First-principles data

Pd₃Sc₂Y [P4/mmm, tetragonal], (001) biaxial strain, ε = +0.8% by r2SCAN => lattice constant a 3.370 Å, lattice constant c 10.16 Å, density 7.167 g/cm³, mean distance to the nearest neighbour 2.878 Å, shortest distance from Pd to its first shell of neighbours 2.830 Å, longest distance from Pd to its first shell of neighbours 3.370 Å
BiAuSr [R3m, rhombohedral] by HSE06 (remark: doubtful: it includes the strain energy of another functional's geometry) => energy of formation -0.76 eV/atom
beta-HgS [F4̄3m, cubic] by r²SCAN-L => energy of formation -0.16 eV/atom; vs measured: formation enthalpy = -53.6 kJ/mol (metacinnabar, 298 K)
PtSn₃S₈ [P3̄m1, trigonal] by r²SCAN+D3(BJ) (remark: doubtful) => volume 21.8 Å³/atom
Ga₃Co₂Mg₂ [C2/m, monoclinic], (001) biaxial strain, ε = -1% by r2SCAN => density of states within about 0.2 eV of the Fermi level 0.543 states/eV per atom, energy relative to the unstrained cell 1.340 meV/atom, mean in-plane stress, positive in tension -1.340 GPa
Mn₂HfCa₃O₉ [P3̄m1, trigonal] by rSCAN (remark: doubtful) => mean electron mass 0.61 m_e
Ga₃Ni₂Ti₃ [P6̄2m, hexagonal] by MACE-MPA-0 (machine-learned potential) => shear modulus (Hill average) 58.77 GPa, Young's modulus (Hill average) 153.7 GPa, elastic constant C11 216.6 GPa, elastic constant C12 98.80 GPa, elastic constant C13 104.5 GPa, elastic constant C33 159.6 GPa
BiInZr₆ [Pm3̄, cubic] by PBEsol => density of states within about 0.2 eV of the Fermi level 1.368 states/eV per atom, shear modulus (Hill average) 37.36 GPa, Young's modulus (Hill average) 100.3 GPa, elastic constant C11 192.1 GPa, elastic constant C12 63.38 GPa, elastic constant C44 25.54 GPa
Ca2AlNbO6 [Fm-3m] by PBEsol => calculated smallest direct gap 3.010 eV
SnF₄ [C2/c, monoclinic], at 4 GPa by PBEsol+D3 => mean electron mass 0.48 m_e
kyanite (Al₂SiO₅), +2% biaxial (001) strain at constant perpendicular cell length by DD-r²SCANH (remark: doubtful: a label or description may not fit the structure that was computed) => calculated smallest direct gap 9.360 eV; vs measured: unstrained Al2SiO5 (kyanite, P-1): band gap = 9.4 eV (300 K, normal-incidence specular reflectance)
SrSn3Ti4O12 [Amm2] by r2SCAN (remark: doubtful) => mean electron mass 1.31 m_e